{"compound": "ScZr3", "space_group": "Pmmn", "method": "r2SCAN meta-GGA", "mean net atomic charge of Sc from Bader analysis [e]": 1.18, "mean net atomic charge of Zr from Bader analysis [e]": -0.39}
{"compound": "RbNi2Te3", "space_group": "P-3m1", "method": "r²SCAN+rVV10", "mean net atomic charge of Rb from Bader analysis [e]": 0.78, "mean net atomic charge of Ni from Bader analysis [e]": 0.06, "mean net atomic charge of Te from Bader analysis [e]": -0.30}
{"compound": "Eu6OsO12", "space_group": "R-3", "method": "r2SCAN meta-GGA", "mean net atomic charge of Eu from Bader analysis [e]": 2.05, "mean net atomic charge of Os from Bader analysis [e]": 2.59, "mean net atomic charge of O from Bader analysis [e]": -1.24}
{"compound": "Ta3Nb2In", "space_group": "C2/m", "method": "r2SCAN meta-GGA", "mean net atomic charge of Ta from Bader analysis [e]": 0.06, "mean net atomic charge of Nb from Bader analysis [e]": 0.17, "mean net atomic charge of In from Bader analysis [e]": -0.54}
{"compound": "NiMnP2O7", "space_group": "C2", "method": "r²SCAN+U", "mean net atomic charge of Ni from Bader analysis [e]": 1.45, "mean net atomic charge of Mn from Bader analysis [e]": 1.61, "mean net atomic charge of P from Bader analysis [e]": 3.89, "mean net atomic charge of O from Bader analysis [e]": -1.55}
{"compound": "Sr2Zn3Al4Sn", "space_group": "P-4m2", "method": "r2SCAN meta-GGA", "mean net atomic charge of Sr from Bader analysis [e]": 1.33, "mean net atomic charge of Zn from Bader analysis [e]": -1.12, "mean net atomic charge of Al from Bader analysis [e]": 0.51, "mean net atomic charge of Sn from Bader analysis [e]": -1.32}
{"compound": "Gd3MnI3", "space_group": "P21/m", "method": "r²SCAN+rVV10", "mean net atomic charge of Gd from Bader analysis [e]": 1.22, "mean net atomic charge of Mn from Bader analysis [e]": -1.44, "mean net atomic charge of I from Bader analysis [e]": -0.74}
{"compound": "SrRh2PdGa4", "space_group": "R-3m", "method": "r2SCAN meta-GGA", "mean net atomic charge of Sr from Bader analysis [e]": 1.35, "mean net atomic charge of Rh from Bader analysis [e]": -0.88, "mean net atomic charge of Pd from Bader analysis [e]": -0.50, "mean net atomic charge of Ga from Bader analysis [e]": 0.23}
{"compound": "SrBeNpN3", "space_group": "P2_1/m", "method": "r2SCAN meta-GGA", "mean net atomic charge of Sr from Bader analysis [e]": 1.52, "mean net atomic charge of Be from Bader analysis [e]": 1.70, "mean net atomic charge of Np from Bader analysis [e]": 2.22, "mean net atomic charge of N from Bader analysis [e]": -1.81}
{"compound": "MgVNi14", "space_group": "P4/mmm", "method": "r2SCAN meta-GGA", "mean net atomic charge of Mg from Bader analysis [e]": 1.59, "mean net atomic charge of V from Bader analysis [e]": 1.14, "mean net atomic charge of Ni from Bader analysis [e]": -0.20}
{"compound": "niobium dioxyfluoride", "space_group": "Ima2", "method": "r2SCAN meta-GGA", "mean net atomic charge of Nb from Bader analysis [e]": 2.96, "mean net atomic charge of O from Bader analysis [e]": -1.10, "mean net atomic charge of F from Bader analysis [e]": -0.75}
{"compound": "Y2AuGe2", "space_group": "C2/m", "method": "r2SCAN meta-GGA", "mean net atomic charge of Y from Bader analysis [e]": 1.61, "mean net atomic charge of Au from Bader analysis [e]": -1.20, "mean net atomic charge of Ge from Bader analysis [e]": -1.02}
{"compound": "La2Co3NiP4", "space_group": "P-4m2", "method": "r2SCAN meta-GGA", "mean net atomic charge of La from Bader analysis [e]": 1.54, "mean net atomic charge of Co from Bader analysis [e]": 0.01, "mean net atomic charge of Ni from Bader analysis [e]": 0.00, "mean net atomic charge of P from Bader analysis [e]": -0.78}
{"compound": "Mg2RhAl4Ge2", "space_group": "I4/mmm", "method": "r2SCAN meta-GGA", "mean net atomic charge of Mg from Bader analysis [e]": 1.60, "mean net atomic charge of Rh from Bader analysis [e]": -4.62, "mean net atomic charge of Al from Bader analysis [e]": 1.69, "mean net atomic charge of Ge from Bader analysis [e]": -2.66}
{"compound": "BaLa2F8", "space_group": "C2/m", "method": "r2SCAN meta-GGA", "mean net atomic charge of Ba from Bader analysis [e]": 1.76, "mean net atomic charge of La from Bader analysis [e]": 2.37, "mean net atomic charge of F from Bader analysis [e]": -0.81}
{"compound": "CoCu3Ga6", "space_group": "P3m1", "method": "r2SCAN meta-GGA", "mean net atomic charge of Co from Bader analysis [e]": -0.50, "mean net atomic charge of Cu from Bader analysis [e]": -0.27, "mean net atomic charge of Ga from Bader analysis [e]": 0.22}
{"compound": "BaMg2Ag4Al", "space_group": "R-3m", "method": "r2SCAN meta-GGA", "mean net atomic charge of Ba from Bader analysis [e]": 1.22, "mean net atomic charge of Mg from Bader analysis [e]": 1.45, "mean net atomic charge of Ag from Bader analysis [e]": -1.26, "mean net atomic charge of Al from Bader analysis [e]": 0.94}
{"compound": "YAu4In", "space_group": "Cmmm", "method": "r2SCAN meta-GGA", "mean net atomic charge of Y from Bader analysis [e]": 1.80, "mean net atomic charge of Au from Bader analysis [e]": -0.65, "mean net atomic charge of In from Bader analysis [e]": 0.79}
{"compound": "BaMgGa3", "space_group": "I-4m2", "method": "r2SCAN meta-GGA", "mean net atomic charge of Ba from Bader analysis [e]": 1.18, "mean net atomic charge of Mg from Bader analysis [e]": 1.42, "mean net atomic charge of Ga from Bader analysis [e]": -0.87}
{"compound": "Nb3Mo5", "space_group": "Imm2", "method": "r2SCAN meta-GGA", "mean net atomic charge of Nb from Bader analysis [e]": 0.55, "mean net atomic charge of Mo from Bader analysis [e]": -0.33}
{"compound": "Zr5Mn4Ni", "space_group": "P4/mmm", "method": "r2SCAN meta-GGA", "mean net atomic charge of Zr from Bader analysis [e]": 0.86, "mean net atomic charge of Mn from Bader analysis [e]": -0.75, "mean net atomic charge of Ni from Bader analysis [e]": -1.34}
{"compound": "PbHgI2", "space_group": "R3m", "method": "r²SCAN+rVV10", "mean net atomic charge of Pb from Bader analysis [e]": 0.97, "mean net atomic charge of Hg from Bader analysis [e]": -0.01, "mean net atomic charge of I from Bader analysis [e]": -0.48}
{"compound": "CaLaGaGe", "space_group": "Amm2", "method": "r2SCAN meta-GGA", "mean net atomic charge of Ca from Bader analysis [e]": 1.34, "mean net atomic charge of La from Bader analysis [e]": 1.31, "mean net atomic charge of Ga from Bader analysis [e]": -1.13, "mean net atomic charge of Ge from Bader analysis [e]": -1.52}
{"compound": "ThP4O12", "space_group": "P-1", "method": "r2SCAN meta-GGA", "mean net atomic charge of Th from Bader analysis [e]": 3.06, "mean net atomic charge of P from Bader analysis [e]": 3.90, "mean net atomic charge of O from Bader analysis [e]": -1.55}
{"compound": "YZrPt", "space_group": "Pnma", "method": "r2SCAN meta-GGA", "mean net atomic charge of Y from Bader analysis [e]": 1.59, "mean net atomic charge of Zr from Bader analysis [e]": 1.38, "mean net atomic charge of Pt from Bader analysis [e]": -2.98}
{"compound": "NiPt2", "space_group": "Pnma", "method": "r2SCAN meta-GGA", "mean net atomic charge of Ni from Bader analysis [e]": 0.53, "mean net atomic charge of Pt from Bader analysis [e]": -0.26}
{"compound": "CuCo2O4", "space_group": "Cm", "method": "r²SCAN+U", "mean net atomic charge of Cu from Bader analysis [e]": 1.30, "mean net atomic charge of Co from Bader analysis [e]": 1.49, "mean net atomic charge of O from Bader analysis [e]": -1.07}
{"compound": "BiSbTe3", "space_group": "P2/m", "method": "r²SCAN+rVV10", "mean net atomic charge of Bi from Bader analysis [e]": 0.77, "mean net atomic charge of Sb from Bader analysis [e]": 0.61, "mean net atomic charge of Te from Bader analysis [e]": -0.46}
{"compound": "Li2WO3(TeO3)", "space_group": "P2_1/c", "method": "r2SCAN meta-GGA", "mean net atomic charge of Li from Bader analysis [e]": 0.91, "mean net atomic charge of W from Bader analysis [e]": 3.04, "mean net atomic charge of Te from Bader analysis [e]": 2.41, "mean net atomic charge of O from Bader analysis [e]": -1.21}
{"compound": "Ir2Ga", "space_group": "Cmc21", "method": "r2SCAN meta-GGA", "mean net atomic charge of Ir from Bader analysis [e]": -0.44, "mean net atomic charge of Ga from Bader analysis [e]": 0.87}
{"compound": "NiCu2Au", "space_group": "I4/mmm", "method": "r2SCAN meta-GGA", "mean net atomic charge of Ni from Bader analysis [e]": 0.13, "mean net atomic charge of Cu from Bader analysis [e]": 0.22, "mean net atomic charge of Au from Bader analysis [e]": -0.57}
{"compound": "Cs2KTl3Cl6", "space_group": "C2/m", "method": "r²SCAN+rVV10", "mean net atomic charge of Cs from Bader analysis [e]": 0.85, "mean net atomic charge of K from Bader analysis [e]": 0.86, "mean net atomic charge of Tl from Bader analysis [e]": 0.71, "mean net atomic charge of Cl from Bader analysis [e]": -0.78}